Computed values

## Nb3Ir (space group Pm-3n, cubic)
PBEsol+SOC results
phonon energy below which half of the resistivity at 77 K lies: 17 meV